Simulation summary

Formula  Case  Theory  Remark  Direction-averaged clamped-strain static permittivity  Lowest eigenvalue of the clamped static dielectric tensor  Intermediate principal static dielectric constant (strain-clamped)  Largest eigenvalue of the static dielectric tensor at fixed strain
ZrO₂ in the tetragonal P42/nmc phase with 12.5% scandium and 12.5% niobium substitution on the cation sublattice  σ = 0, single SQS configuration, Zr₂₄Sc₄Nb₄O₆₄  r2SCAN+rVV10  this method missed its lab check  46.4  19.9  54.8  64.4
Y:HfO₂, tetragonal P42/nmc, 6.25% cation-site substitution with 1.56% compensating and 1.56% additional uncompensated O-site vacancies  σ = 0, single SQS configuration, Hf₃₀Y₂O₆₂  r2SCAN+rVV10  this method missed its lab check; the tetragonal cell is distorted, and is tetragonal only on average; the atoms moved further after the cell was relaxed, which leaves some stress  32.9  20.3  34.8  43.6